First-principles data

Cu2NiAl [P4/mmm] by r²SCAN → occupation n_3d per Cu atom 9.7, mean energy of the filled copper 3d states measured from the Fermi level -3.61 eV, occupation n_3d per Ni atom 9.0, mean energy of the filled nickel 3d states measured from the Fermi level -2.02 eV, occupation n_3p per Al atom 2.6, mean energy of the filled aluminum 3p states measured from the Fermi level -4.45 eV
La6InTe5 [C2/m] by r²SCAN+rVV10 → stiffness coefficient c11 93.3 GPa, stiffness coefficient c12 29.6 GPa, stiffness coefficient c13 46.2 GPa, stiffness coefficient c22 93.0 GPa, stiffness coefficient c23 46.0 GPa, stiffness coefficient c33 76.0 GPa